[GGA-PBEsol] AlGa2P3O12 (C2) (remark: doubtful: it includes the strain energy of another functional's geometry): GaPO4–AlPO4 mixing energy (P3121 endmembers as reference) = 0.511 meV/atom